Computed values

Within DFT (PBEsol), perovskite LaAlO3 ((001) film at +3% biaxial strain, space group Imma) (remark: not checked against measurements) is found to have a lowest zone-center optical phonon frequency of the 20-atom cell without LO-TO splitting of 41 cm-1 and a Gamma-point frequency of the top optical branch (20-atom cell, nonanalytic term omitted) of 722 cm-1.
perovskite BaTiO3 with 1 N for O and 1 F for O in 8 formula units (lowest arrangement found, stress-free, space group Cm) was studied in DFT (PBEsol) (remark: not checked against measurements), where its lowest zone-center optical phonon frequency of the 40-atom cell without LO-TO splitting equals 93 cm-1 and its Gamma-point frequency of the top optical branch (40-atom cell, nonanalytic term omitted) equals 883 cm-1.